Crystal	Case	Functional	Remark	ΔEB(In 3d) with respect to the pristine-film In average [eV]
a-In–Ga–Zn–O with cation ratio In:Ga:Zn = 4:1:1	In atom (with a share of the trapped electrons; neighbours O at 2.10, 2.14 and 2.15 Å; nearest metal Zn at 2.63 Å; 2.47 Å from the defect) at interstitial H (charge -1; as a hydroxyl; nearest metals Zn at 2.4 Å, In at 2.5 Å, Zn at 2.7 Å, In at 2.8 Å and In at 3.0 Å)	LAK ΔSCF on r2SCAN geometries	not checked against measurements; a learned potential made the glass; it may ionize in a larger cell; metals trap two of the electrons, and in HSE06 such forms are almost never as stable as charge +1; without the cell's charged background, about 0.2 eV higher per unit of positive charge	-0.69